Calculations on BaNi2Zn (R-3m) with r2SCAN yield a g(EF) of 0.64 per eV per atom.